Calculated properties

crystal & space group & case & functional & remark & result \\
\hline
Hf2NbAg & P4/mmm & - & SevenNet-l3i5 (machine-learned potential) & doubtful: it relaxed to a cell whose proportions differ from the given one's by over 8% & ΔH$_{f}$ -0.1 eV per atom \\
Ni$_{2}$Co$_{3}$Fe$_{2}$ & R3m & - & r²SCAN & - & average volume per atom 11 Å³/atom \\
stannite-type GaCuZn$_{2}$S$_{4}$ & - & - & PBEsol & - & ΔH$_{f}$ -0.7 eV per atom \\
Cu5Al2Si & I4/mmm & (100) surface, 9.4 Å film & TASK & - & E$_{vac}$ − E$_{F}$ 4.3 eV \\
PtNb$_{4}$ & Fmmm & - & PBEsol & - & ΔH$_{f}$ -0.2 eV per atom \\
AlRh$_{5}$Sc$_{2}$B$_{2}$ & P4/mbm & C dopant on a B site, 1 of 8 replaced & r²SCAN & - & lattice constant a 9.255 Å; unit-cell edge length c 3.050 Å; mean dopant-site bond length (CN = 6) 2.167 Å; volume change per atom -0.188 % \\
Ni3Au2CuSn6 & P-31m & - & N12 & doubtful: it includes the strain energy of another functional's geometry & ΔH$_{f}$ -0.3 eV per atom \\
Sc$_{5}$Si$_{3}$ & I4/mcm & (101) surface, t$_{film}$ = 11.9 Å & PBEsol & - & N(E) within ~0.2 eV of E$_{F}$ 1.110 states/eV per atom \\